one rhodium atom adsorbed on a 1T-phase ZrS₂ monolayer
functional: r²SCAN+rVV10
remark: this method missed its lab check on metal adatoms
adatom adsorption energy E_ads (gas-phase atom as zero, negative if bound): -4.526 eV

hydroxylated α-cristobalite SiO₂(101) (single silanols, 4.9 OH/nm²), reaction O-GaMe2* + OH → O-GaMe(CH2)* + H2O (hydrogen abstraction by a radical; following O-H* + GaMe3 → O-GaMe2* + CH4; the grafted Ga is bonded to one O and one OH of the surface), simulation cell of area 1.63 nm²
functional: transition-state theory on r²SCAN+rVV10
remark: not checked against measurements; a lower path may exist; depends by tenths of an eV on whether the radical is hydrogen-bonded; depends on whether the radical takes a hydrogen bond; the saddle may be that of another motion
decadic logarithm of the unimolecular rate constant (s⁻¹) for reaction of the adsorbed complex at 100 °C: 9.3
decadic logarithm of the unimolecular rate constant (s⁻¹) for reaction of the adsorbed complex at 200 °C: 10.3
decadic logarithm of the unimolecular rate constant (s⁻¹) for reaction of the adsorbed complex at 300 °C: 11.0
decadic logarithm of the unimolecular rate constant (s⁻¹) for reaction of the adsorbed complex at 400 °C: 11.5

low-density non-crystalline InGaZnO₄ (mass density 5.24 g/cm³), O atom (of a hydroxyl; neighbours Zn at 2.12 Å (which has 4 O), In at 2.29 Å (5 O), In at 2.60 Å (6 O); H at 0.986 Å; 0.99 Å from the defect) at interstitial H (charge +1; as a hydroxyl; nearest metals Zn at 2.6 Å, Zn at 2.6 Å, In at 2.8 Å, In at 2.9 Å and Ga at 3.2 Å), convolved with a 1 eV broadening function, energies calibrated on the observed peak of ZnO
functional: LAK with a full core hole on r²SCAN geometries
remark: such values missed their lab check; a learned potential made the glass
O K-edge absorption onset at a cross section of 0.25 Mb: 532.94 eV
O K-edge XAS intensity-weighted average energy (IWAE, 528–548 eV): 538.92 eV
photon energy of the 1st of 2 absorption maxima at the oxygen K edge: 536.4 eV
energy position of oxygen K-edge XANES peak 2 of 2: 539.1 eV

an O vacancy with added F near the interface of orthorhombic HfO2(100) on amorphous SiO2, 0.7 Å into the orthorhombic HfO2 from interface 1
functional: HISS
remark: one site in one model; not checked against measurements
energy required to remove the F atom to a free neutral atom at fixed defect charge +1: 7.15 eV
energy required to remove the F atom to a free neutral atom at fixed defect charge 0: 6.20 eV
binding energy (positive if bound) relative to a free F atom (Fermi level at the CBM of orthorhombic HfO2): 6.57 eV

one Zr atom on free-standing 1H-MoS₂ single layer with one column of S (upper and lower) substituted by O, saddle-point geometry for through-sheet diffusion
functional: r²SCAN+rVV10
r_min(Zr–S): 2.60 Å
distortion energy of the sheet: 8.21 eV

the reaction AlH3(N(CH3)3)* → AlH2(N(CH3)3)* + H* on Al-terminated θ-CuAl2(001) precovered with 2.2 Me-amd per nm², 1.83 nm² cell, Me-amd: N,N'-dimethylacetamidinate
functional: harmonic transition-state theory on r²SCAN+rVV10//rev-vdW-DF2
remark: the same calculation in rev-vdW-DF2 missed its lab check on clean surfaces' barriers; the layer has a lower arrangement that the search missed; the layer rearranges into a higher form than its reference, and a lower one may exist; may be too fast, as any rise to the separated fragments isn't counted
log₁₀ of the forward rate constant kf (s⁻¹) at 200 °C: 6.9
log₁₀ of the forward rate constant kf (s⁻¹) at 300 °C: 8.1
log₁₀ of the forward rate constant kf (s⁻¹) at 400 °C: 8.9
log10 of the unblocked reaction probability per gas-surface encounter at 300 °C (no blocking by the layer): 0.0

dissociation of adsorbed TiF₄ into TiF₃* and F* on Al-terminated Al₃Ti(110) bearing 7.1 CH₃ per nm², A = 1.4 nm²
functional: harmonic transition-state theory on r²SCAN+rVV10//rev-vdW-DF2
remark: the same calculation in rev-vdW-DF2 missed its lab check on clean surfaces' barriers; the layer has a lower arrangement that the search missed; counts from the reactant's rearranged layer; the top may be too high, as its layer is in a higher form than the reactant's; the search may have missed a lower arrangement of the layer; the layer is metastable; may be too fast, as any rise to the separated fragments isn't counted
log10 of the unblocked reaction probability per gas-surface encounter at 300 °C (no blocking by the layer): 0.0

a-In–Ga–Zn–O with cation ratio In:Ga:Zn = 3:1:1, nearest metal to an H on metal at an O vacancy holding one H (charge +1)
functional: LAK on r²SCAN geometries
remark: such values missed their lab check; a learned potential made the glass; some sites include a lasting rearrangement of the glass
mean absolute ⁷¹Ga quadrupolar coupling constant C_Q over 8 sites where that atom is Ga: 17.2 MHz
minimum magnitude of C_Q(⁷¹Ga) over 8 such Ga sites: 6.8 MHz
maximum magnitude of C_Q(⁷¹Ga) over 8 such Ga sites: 32.2 MHz
1σ spread in the absolute ⁷¹Ga quadrupole coupling constant C_Q across 8 sites where the atom is Ga: 8.1 MHz
mean absolute value of the quadrupole coupling C_Q of ⁷¹Ga at the 3 sites bonded to 3 O atoms and 1 H atoms: 17.0 MHz
mean absolute value of the quadrupole coupling C_Q of ⁷¹Ga at the 5 sites bonded to 4 O atoms and 1 H atoms: 17.3 MHz

amorphous Ti₃₅Al₁₅N₅₀ with one added Sn atom, relaxed from the largest voids, site-averaged
functional: r2SCAN
remark: a learned potential made the glass
Bader charge of Sn at the transition state of the easiest hop: 0.16 e
volume of the Bader basin of Sn at the easiest hop's saddle: 23.4 Å3
magnetic moment of Sn at the saddle point of the lowest-barrier hop: 0 Bohr magnetons
NN distance of Sn (saddle point, lowest-barrier hop): 2.25 Å

amorphous oxide of Ga and Zn in the atomic ratio 5:1, Zn atom (bonded to 4 O; 3.71 Å from the defect) at an O vacancy (charge +2; the missing O was bonded to 3 Ga; nearest metals Ga at 1.5 Å, Ga at 2.0 Å, Ga at 2.8 Å, Ga at 3.0 Å and Ga at 3.4 Å)
functional: HSE06 on r²SCAN geometries
remark: such values missed their lab check; a learned potential made the glass; the sign means little, as η is near 1
C_Q (e²qQ/h) of ⁶⁷Zn: 38.8 MHz

Re at the (10-11)[1-210] symmetric tilt grain boundary in hcp Ru, substituting for Ru 1.9 Å from the boundary plane, one solute atom per 0.66 nm²
functional: r2SCAN
remark: this method missed its lab check
segregation energy relative to a substitutional site in bulk Ru (negative = favorable segregation): 0.00 eV

adsorbate-free Ni(111) surface, ordered monolayer of the thiol C11H24OS (R-SH → RS* + ½ H2, R = 11-hydroxyundecyl), 1-molecule cell, 4.81 molecules/nm²
functional: BEEF-vdW on rev-vdW-DF2 geometries
remark: this kind of calculation missed its lab check; such changes were mostly too negative
ΔWF upon coating: -2.44 eV

Ge(100)-(2×1), with one H on each dimer atom, etch step Br2(g) → Br (on a further H) + Br (on the site's own Ge and its neighbour Ge), with the surface's Ge-Ge (the named bond) and Ge-H parted, which frees HBr (the first reaction of Br2 near the Ge-Ge dimer bond of (*Ge)2(*GeH)GeBr), 1.28 nm² cell
functional: transition-state theory on rev-vdW-DF2//r²SCAN+rVV10
remark: r2SCAN+rVV10 missed its lab check on barriers; another bond may react more easily
log10 of the elementary-step rate per free surface site in s⁻¹ from the gas at p = 1 Torr and T = 250 °C: 4.1
log10 of the elementary-step rate per free surface site in s⁻¹ from the gas at p = 1 Torr and T = 600 °C: 3.5
decadic logarithm of the barrier-crossing rate constant in s⁻¹ from the adsorbed state at 25 °C: 8.4
decadic logarithm of the barrier-crossing rate constant in s⁻¹ from the adsorbed state at 250 °C: 10.1
decadic logarithm of the barrier-crossing rate constant in s⁻¹ from the adsorbed state at 600 °C: 11.1

gas-phase ion-pair formation e⁻ + SbCl2(SMe) → SbCl2⁻ + SMe⁺ (rearranged) + e⁻
functional: r²SCAN-D4//ωB97X-D3(BJ)
remark: not checked against measurements; a ground state's spin is unsure
thermodynamic threshold (T = 0 K): 8.71 eV

reaction Ta(Cp)* + H* → Ta* + CpH* on N-terminated ε-TaN(10-11)
functional: r²SCAN+rVV10//rev-vdW-DF2
remark: the same calculation in rev-vdW-DF2 missed its lab check; only an estimate, as no saddle converged
Ea relative to separately adsorbed reactants: 4.55 eV

complex of RhCl₂I with SiH₂ClI formed when RhCl₃ and SiH₂I₂ exchange ligands in the gas phase, singlet spin state
functional: ωB97X-D3(BJ)
length of the additional Rh-Si bond between the two reactants: 2.38 Å
MBO of the extra Rh–Si bond between the two reactants: 0.56
length of the additional Rh-H bond between the two reactants: 1.67 Å
MBO of the extra Rh–H bond between the two reactants: 0.38
length of the additional Rh-I bond between the two reactants: 2.77 Å
MBO of the extra Rh–I bond between the two reactants: 0.45

a-In–Ga–Zn–O with cation ratio In:Ga:Zn = 2:3:1, Ga atom (bonded to 5 O; 3.91 Å from the defect) at interstitial H (charge -1; as H on metal; nearest metals Zn at 1.6 Å, Ga at 1.7 Å, Ga at 3.2 Å, Ga at 3.5 Å and Zn at 3.6 Å)
functional: LAK on r²SCAN geometries
remark: such values missed their lab check; a learned potential made the glass; usually not the lowest form at this charge; the sign means little, as η is near 1
⁷¹Ga quadrupole coupling constant (C_Q): -17.4 MHz

β-Ga2O3 (space group C2/m), In on Ga's site next to Mg on Ga's site, charge +1, spin 1, on the Ga site with 6 O at a mean 2.00 Å and the Ga site with 6 O at a mean 2.00 Å, about C1 symmetry, nucleus: O with 2 Ga at 1.92 to 2.12 Å and 1 Mg at 2.15 Å, with the most spin
functional: HSE06
¹⁷O isotropic hyperfine coupling constant: -26.0 MHz
anisotropic part b of the ¹⁷O hyperfine interaction (A∥ = a_iso + 2b): -65.0 MHz
¹⁷O quadrupolar coupling constant CQ: -14.2 MHz
EFG asymmetry parameter η: 0.39
net spin within the atom's Voronoi cell: 0.884 electrons
integrated s spin density inside the atomic PAW sphere: 0.013 electrons

perovskite SrHfO3 with 2 In for Hf and 1 O vacancy in 8 formula units, lowest arrangement found, stress-free, space group Pm, pseudocubic axes a ≤ b ≤ c
functional: PBEsol
remark: the same calculation in r2SCAN+rVV10 missed its lab check
frequency of the a-polarised soft phonon: 191 cm-1
wavenumber of the soft transverse optical phonon polarised along b: 216 cm-1
soft-mode wavenumber along c: 216 cm-1
soft-mode fraction of the ionic dielectric constant along a: 0.36
proportion of the ionic dielectric response along b arising from the soft phonon: 0.13
soft-mode share of the c-axis lattice permittivity: 0.12

wurtzite GaN (space group P63mc), As on N's site next to Ge on Ga's site, charge +1, atom: N with 1 Ge at 1.88 Å and 3 Ga at 1.96 to 2.00 Å, 1.9 Å from the defect
functional: r2SCAN
ground-state Bader charge of N: -1.60 e
change in N Bader charge relative to the perfect crystal: 0.01 e

gaseous GaMe(OMe), name: methoxo(methyl)gallium
functional: binary-encounter-Bethe (BEB) theory on G0W0 levels//ωB97X-D3(BJ)
remark: not checked against measurements
electron-impact TICS at 8 eV: 0.0332 Å²
electron-impact TICS at 10 eV: 0.279 Å²
electron-impact TICS at 12 eV: 0.801 Å²
electron-impact TICS at 15 eV: 1.89 Å²
electron-impact TICS at 20 eV: 4.40 Å²
electron-impact TICS at 30 eV: 7.87 Å²

hexagonal Co (space group P6₃/mmc, no. 194), boron atoms inserted at random interstitial positions, defect-to-lattice-site ratio 6.2:100, initial spin moments aligned parallel
functional: PBEsol
remark: many defects may have changed form on relaxing; not fully relaxed
approximate Co share of the projected DOS at the Fermi level: 100 %
approximate B share of the projected DOS at the Fermi level: 0.0 %

amorphous In-Zn oxide (In:Zn = 1:3), Zn atom (bonded to 4 O; 2.50 Å from the defect) at interstitial H (charge +1; as a hydroxyl; nearest metals Zn at 2.2 Å, Zn at 2.5 Å, In at 2.7 Å, In at 2.8 Å and Zn at 2.8 Å)
functional: r2SCAN
remark: such values missed their lab check; a learned potential made the glass
C_Q (e²qQ/h) of ⁶⁷Zn: 19.4 MHz
EFG asymmetry parameter η: 0.37

monoclinic ZrO₂ (space group P2₁/c, no. 14), Cl_O defect, on O bonded to 3 Zr at 2.09 Å on average, magnetization 1 μB per cell at charge 0 and 0 μB per cell at charge -1
functional: DD-r²SCAN
remark: a lower electronic state was found; the host also self-traps holes; such values missed their lab check
FWHM at 0 K of the luminescence from hole capture by a centre of charge -1: 0.48 eV